Compound	Space group	System	Functional	Workfunction [eV]
VReSi4	-	(100) surface slab, about 8 Å thick ({001} on the underlying tetragonal axes), with Ge for the outermost Si	DFT-PBEsol	4.5
(010) Ti2SiGe surface	No. 12	3.7 Å film	DFT (LDA)	3.8
sodium bismuthide	-	(10-10) surface slab, about 9 Å thick, with K for the outermost Na	PBEsol+D3(BJ)	2.2
(100) TiNiSi2 surface	No. 31	7.6 Å film	DFT (LDA)	4.5